DFT results

[DFT-HSE06] BaCrO4 in Cmcm, (001) surface, 15.9 Å film: surface energy per unit area = 0.23 J/m²
[rev-vdW-DF2] (001)-oriented AlTa2 surface in I4_1/amd, #141, t_film = 19.4 Å (remark: doubtful: it includes the strain energy of another functional's geometry): surface energy per unit area = 2.31 J/m²
[PET-OMat-S (machine-learned potential)] (110)-oriented RhSbZn surface in F-43m, #216, t_film = 12.8 Å: surface energy per unit area = 0.81 J/m²
[DFT-PBEsol] Rb2NbO3F in I4mm, (100) surface, 8.0 Å film: surface energy per unit area = 0.50 J/m²
[DFT-r2SCAN] (111)-oriented Cu2P surface in Fm-3m, #225, t_film = 6.2 Å: surface energy per unit area = 0.87 J/m²
[DFT-PBEsol] (11-20)-oriented CHf2Se surface in R3m, #160, t_film = 6.8 Å: surface energy per unit area = 2.33 J/m²
[DFT-HSE06] YbMn2Ge2 in I4/mmm, (100) surface, 7.8 Å film (remark: doubtful: it includes the strain energy of another functional's geometry): surface energy per unit area = 1.27 J/m²
[EAM (force field)] (100)-oriented Co2NiW surface in I4/mmm, #139, t_film = 3.6 Å: surface energy per unit area = 2.23 J/m²
[DFT-HSE06] (0001)-oriented Co3Ge2Zn2 surface in R-3m, #166, t_film = 19.3 Å (remark: doubtful: it includes the strain energy of another functional's geometry): surface energy per unit area = 1.25 J/m²
[DFT-r2SCAN] (311)-oriented L12 Rh3Sc surface, t_film = 5.8 Å: surface energy per unit area = 2.36 J/m²
[SCAN] BeCdSe2 in I-42d, (110) surface, 8.0 Å film (remark: doubtful: it includes the strain energy of another functional's geometry): surface energy per unit area = 0.43 J/m²
[PBEsol+D3(BJ)] (11-20)-oriented CdSTe2Zn2 surface in P3m1, #156, t_film = 8.5 Å (remark: doubtful: it includes the strain energy of another functional's geometry): surface energy per unit area = 0.59 J/m²
[DFT-PBEsol] (101)-oriented Ga10La2Pd surface in I4/mmm, #139, t_film = 8.6 Å: surface energy per unit area = 0.99 J/m²
[DFT-HSE06] (001)-oriented As2CdGeRb surface in P-1, #2, t_film = 12.2 Å: surface energy per unit area = 0.51 J/m²
[PET-OMat-S (machine-learned potential)] (001)-oriented AsHgSbSn3 surface in P2_1/m, #11, t_film = 8.9 Å: surface energy per unit area = 0.23 J/m²
[DFT-r2SCAN] LaCuZnGa2 in I-4m2, (100) surface, 8.5 Å film: surface energy per unit area = 1.34 J/m²
[DFT-HSE06] (110)-oriented AgHfTa surface in P4/nmm, #129, t_film = 14.4 Å (remark: doubtful: it includes the strain energy of another functional's geometry): surface energy per unit area = 1.90 J/m²
[vdW-DF2] (001)-oriented lanthanum tantalate surface in I4_1/a, #88, t_film = 8.6 Å: surface energy per unit area = 0.87 J/m²
[DFT-HSE06] Zr2AuAg in I4/mmm, (100) surface, 4.2 Å film (remark: doubtful: it includes the strain energy of another functional's geometry): surface energy per unit area = 1.40 J/m²
[SevenNet-0 (machine-learned potential)] (10-11)-oriented lanthanum yttrium oxide surface in P6/mmm, #191, t_film = 4.0 Å: surface energy per unit area = 0.50 J/m²
[r2SCAN+SOC] (110)-oriented CrIrSiV surface in F-43m, #216, t_film = 4.1 Å (remark: doubtful: it includes the strain energy of another functional's geometry): surface energy per unit area = 1.93 J/m²
[DFT-PBEsol] (110)-oriented Ag4ScTi surface in P4/mmm, #123, t_film = 9.7 Å: surface energy per unit area = 1.33 J/m²
[PET-OMAD-S (machine-learned potential)] (010)-oriented BaCu2P4 surface in Fddd, #70, t_film = 10.0 Å: surface energy per unit area = 0.69 J/m²
[DFT-HSE06] Ta2Ir2AlSb in I-42d, (110) surface, 8.6 Å film (remark: doubtful: it includes the strain energy of another functional's geometry): surface energy per unit area = 2.45 J/m²